DFT results

crystal & symmetry & functional & result \\
\hline
Zn$_2$Cd$_2$S$_3$Se & P3m1 & PET-OMat-S (machine-learned potential) & mean atomic volume 23.9 Å^3/atom \\
monoclinic Gd$_2$O$_3$ & - & DFT (PBEsol) & minimum optical phonon frequency ω$_{min}$ at the Γ point (imaginary modes negative) 66.80 1/cm \\